{"compound": "Ga6Na3K", "space_group": "I4mm", "system": "at 4.5 GPa", "method": "AM05", "density of states within about 0.2 eV of the Fermi energy [states/eV per atom]": 0.061}
{"compound": "ZrBaCs2S4", "space_group": "P-3m1", "method": "r2SCAN", "density of states within about 0.2 eV of the Fermi energy [states/eV per atom]": 0.799}